Formula	Space group	System	Functional	Remark	E_f [eV]
monoclinic Ga5AlAs2Sb4	Cm, No. 8	neutral antimony vacancy (site 4 of 4), 36-site supercell, all Δμ = 0 relative to the elemental phases	DFT-LDA	doubtful: it includes the strain energy of another functional's geometry	2.71
orthorhombic InGa2P3	Pmn21, No. 31	neutral antisite gallium on the phosphorus sublattice (next to 1 Ga and 3 In), 24-site supercell, all Δμ = 0 relative to the elemental phases	DFT-LDA	doubtful: it includes the strain energy of another functional's geometry	1.96
monoclinic HfZrTaSi6	P2, No. 3	neutral antisite hafnium on the tantalum sublattice, 36-site supercell, all Δμ = 0 relative to the elemental phases	r2SCAN+SOC	doubtful: it includes the strain energy of another functional's geometry	0.03
tetragonal ordered In0.25Ga0.25Al0.5P	I-42m, No. 121	neutral phosphorus vacancy, 40-site supercell, all Δμ = 0 relative to the elemental phases	AM05	doubtful: it includes the strain energy of another functional's geometry	3.59
orthorhombic dicadmium stannate	-	neutral tin vacancy, 28-site supercell, all Δμ = 0 relative to the elemental phases	MACE-MPA-0 (machine-learned potential)	-	10.35
triclinic AgH2SO5	P-1, No. 2	neutral silver vacancy (site 2 of 2), 36-site supercell, all Δμ = 0 relative to the elemental phases	PET-OMat-S (machine-learned potential)	-	1.79
Cs2SeF2Cl4	I4/mmm	neutral Cs vacancy, 36-atom cell, from the pure elements	MACE-MPA-0 (machine-learned potential)	-	4.29
hexagonal YPd2Sb	P63/mmc, No. 194	neutral interstitial boron, 32-site supercell, all Δμ = 0 relative to the elemental phases	r2SCAN+SOC	doubtful	1.56
monoclinic ordered Sn0.375Si0.125Ge0.5	Cm, No. 8	neutral germanium vacancy (site 1 of 8), 48-site supercell, all Δμ = 0 relative to the elemental phases	PET-OMat-S (machine-learned potential)	doubtful: a label or description may not fit the structure that was computed	2.46
CaMg3Zn8	Cm	neutral Mg vacancy (next to 4 Mg and 12 Zn), 36-atom cell, from the pure elements	r²SCAN	-	1.00
orthorhombic MoRh2	Cmcm, No. 63	neutral interstitial oxygen, 36-site supercell, μ_Rh at the Rh-rich limit	HSE	doubtful: it includes the strain energy of another functional's geometry	0.36
monoclinic Cd5B3O9F	Cm, No. 8	neutral cadmium vacancy (next to 6 O), 36-site supercell, all Δμ = 0 relative to the elemental phases	HSE	doubtful: it includes the strain energy of another functional's geometry	5.96
hexagonal FeCo6Ge	P-6m2, No. 187	neutral antisite iron on the cobalt sublattice (site 1 of 2), 24-site supercell, all Δμ = 0 relative to the elemental phases	PET-OMat-S (machine-learned potential)	-	0.03
monoclinic LaBiO3	P21/c, No. 14	neutral oxygen interstitial, 40-site supercell, all Δμ = 0 relative to the elemental phases	MACE-MPA-0+D3(BJ) (machine-learned potential)	-	-1.43
monoclinic Co3Ni4Al7	Pm, No. 6	neutral antisite cobalt on the nickel sublattice (site 1 of 4), 28-site supercell, all Δμ = 0 relative to the elemental phases	HSE	doubtful: it includes the strain energy of another functional's geometry	-2.10
monoclinic ordered Mg0.2Hg0.6Zn0.2Te	Cm, No. 8	neutral tellurium vacancy (site 4 of 5), 30-site supercell, all Δμ = 0 relative to the elemental phases	GGA-PBEsol	-	3.21
monoclinic CdHg2STe2	C2, No. 5	neutral cadmium vacancy, 24-site supercell, all Δμ = 0 relative to the elemental phases	r²SCAN	-	2.61
trigonal NbW2SnS8	P3m1, No. 156	neutral sulfur vacancy (site 1 of 8), 36-site supercell, all Δμ = 0 relative to the elemental phases	HSE	doubtful: it includes the strain energy of another functional's geometry	3.81
orthorhombic ordered Ta0.25Nb0.75Mo	Pmmm, No. 47	neutral molybdenum vacancy (next to 6 Nb and 2 Ta), 32-site supercell, all Δμ = 0 relative to the elemental phases	OFR2	doubtful: it includes the strain energy of another functional's geometry	3.29
tetragonal MnRu2As	P4/mmm, No. 123	neutral interstitial hydrogen, 32-site supercell, all Δμ = 0 relative to the elemental phases	SevenNet-0 (machine-learned potential)	-	0.22
cubic Rb2CrF6	Fm-3m, No. 225	neutral rubidium interstitial, 36-site supercell, all Δμ = 0 relative to the elemental phases	GGA-PBEsol	-	-3.03
monoclinic ordered Sn0.125Ge0.875	C2/m, No. 12	neutral germanium vacancy (site 2 of 5), 32-site supercell, μ_Ge at the Ge-rich limit	HSE	doubtful: it includes the strain energy of another functional's geometry	2.42
tetragonal CoAl5	I4/mcm, No. 140	neutral antisite cobalt on the aluminum sublattice (9-fold site), 24-site supercell, μ_Co at the Co-rich limit	GGA-PBEsol	-	0.05
TiTa2NbC4	P4/mmm	neutral Ti-on-Ta antisite, 32-atom cell, from the pure elements	GGA-PBEsol	-	-0.56